DFT results

* tetra-auricupride (CuAu), uniaxial ε_[110] = +1.6%, ε$_⊥$ = 0: PBEsol density of states within about 0.2 eV of the Fermi level 0.301 states/eV per atom, energy relative to the unstrained cell 2.385 meV/atom, uniaxial stress, positive in tension 3.264 GPa
* AuAgPt$_6$ (P4/mmm), +3% biaxial strain in (001), no Poisson relaxation: TPSS density of states within about 0.2 eV of the Fermi level 0.994 states/eV per atom
* TiAuAl (P63/mmc), +0.75% biaxial strain in the (10-10) plane: LDA density of states within about 0.2 eV of the Fermi level 0.964 states/eV per atom
* MoOBr$_2$ (C2/m), at a pressure of 2 GPa: r2SCAN+rVV10 density of states within about 0.2 eV of the Fermi level 0.372 states/eV per atom
* Sc4FePd2Zn (R-3m): LDA density of states within about 0.2 eV of the Fermi level 0.620 states/eV per atom
* GaNbF$_3$ (Pm$\bar{3}$m): r2SCAN density of states within about 0.2 eV of the Fermi level 1.271 states/eV per atom
* V$_2$TiSSe$_5$ (P3m1): LDA density of states within about 0.2 eV of the Fermi level 0.577 states/eV per atom, spin polarisation near the Fermi level 8.13 %, largest spin moment on one atom 0.813 μB
* Nb$_2$Ta$_2$Ti$_2$C$_3$ (C2/m): LAK density of states within about 0.2 eV of the Fermi level 0.405 states/eV per atom
* Cu$_3$AgPd (C2/c): HSE12 density of states within about 0.2 eV of the Fermi level 0.209 states/eV per atom
* MoHf$_3$Se$_6$ (R$\bar{3}$): TM density of states within about 0.2 eV of the Fermi level 0.474 states/eV per atom, spin polarisation near the Fermi level -12.82 %, largest spin moment on one atom 1.271 μB
* A15 AlV$_3$, biaxially strained by +1.5% in the (001) plane: r2SCAN density of states within about 0.2 eV of the Fermi level 1.516 states/eV per atom, mean in-plane stress, positive in tension 0.989 GPa
* CoIrV$_6$ (I4/mmm): PBEsol density of states within about 0.2 eV of the Fermi level 1.052 states/eV per atom, spin polarisation near the Fermi level 16.46 %, largest spin moment on one atom 0.713 μB
* TiLi (P4/nmm): OFR2 density of states within about 0.2 eV of the Fermi level 0.859 states/eV per atom, mean Fermi velocity 2.628 10⁵ m/s
* Nb2V3Mo (R-3m), -3% biaxial strain in the (0001) plane: mBEEF (remark: doubtful: the average over energy may be far from the value at the Fermi level itself, and can even change the other way) density of states within about 0.2 eV of the Fermi level 0.712 states/eV per atom
* CdCa$_2$Ba (Cmcm): HSE06 density of states within about 0.2 eV of the Fermi level 0.958 states/eV per atom, shear modulus (Hill average) 8.04 GPa, Young's modulus (Hill average) 20.84 GPa, Poisson's ratio (Hill average) 0.296, longitudinal speed of sound in a polycrystal 2.939 km/s, transverse speed of sound in a polycrystal 1.581 km/s
* PtFe$_2$Co$_3$ (P3m1): optB88-vdW density of states within about 0.2 eV of the Fermi level 1.125 states/eV per atom, spin polarisation near the Fermi level -70.41 %, largest spin moment on one atom 2.703 μB